First-principles data

A-lanthana, fluorine–vacancy defect pair (FO–VO), charge -1, spin 1, on the O site with 6 La at a mean 2.73 Å and the O site with 4 La at a mean 2.39 Å, about Cs symmetry, nucleus: La with 7 O at 2.36 to 2.78 Å, 5.37 Å from the atom with the most spin, mean of 2 alike by r2SCAN on HSE06 geometries (remark: hardly checked against measurements for such a metal; the orbital term is left out, and may be large; the isotropic part lacks core polarization) -> A_iso(¹³⁹La) -8.85 MHz, axial component T of the ¹³⁹La A-tensor (A∥ = a_iso + 2T) 0.66 MHz